Calculated properties

trigonal Ti2S (P-3m1) by HSE06 (remark: doubtful: it includes the strain energy of another functional's geometry) => E_f -1.04 eV per atom
monoclinic W7Ru (C2/m) by HISS => theoretical band-gap energy 0.00 eV
hexagonal ZrMoC2 (P63/mmc) by SG4 => theoretical band-gap energy 0.00 eV
rhombohedral Sc2N (R-3m) by r2SCAN => average volume per atom 16.1 Å3/atom
cubic Hf3SiO8 (P-43m) by PBEsol => theoretical band-gap energy 4.26 eV
Sc2O2ClBr (Pmm2) by MACE-MPA-0+D3(BJ) (machine-learned potential) => average volume per atom 19.3 Å3/atom
HfNi6Sn (P4/mmm) by HSE06 => theoretical band-gap energy 0.00 eV
tetragonal ordered NaBr0.2I0.8 (I4/mmm) by PBEsol => directionally averaged hole effective mass (harmonic mean) 0.910 mₑ, G_Hill 9.56 GPa, Young's modulus E in the Hill approximation 24.28 GPa, elastic stiffness c11 29.60 GPa, elastic stiffness c12 15.10 GPa
tetragonal Hf2RuN3 (I4/mmm) by SevenNet-l3i5 (machine-learned potential) => average volume per atom 11.3 Å3/atom
cubic NbIrSn (F-43m) by MACE-MPA-0 (machine-learned potential) => G_Hill 60.48 GPa, Young's modulus E in the Hill approximation 161.3 GPa, elastic stiffness c11 229.6 GPa, elastic stiffness c12 127.8 GPa, elastic stiffness c44 67.85 GPa, ν (Hill average) 0.334
triclinic RbCdBiBr3Cl3 (P1) by PBEsol (remark: doubtful) => electron effective mass m* 0.93 mₑ
rhombohedral ThOHCl (R-3m) by rVV10 => theoretical band-gap energy 3.56 eV